Computed values

compound, symmetry, method, low-frequency dielectric constant, measured
Ti₅O₉, "P1, triclinic", r2SCAN+U and HSE06, 37.8, -
Mg₆VO₈, "Fm3̄m, cubic", r2SCAN+U and HSE06, 10.6, -
Zn₂MnTaO₆, "P1, triclinic", r2SCAN+U and HSE06, 25.9, -
MnCO3, P2/c, r2SCAN+U and HSE06, 8.7, "MnCO3 (rhodochrosite, R-3c): static permittivity 6.8"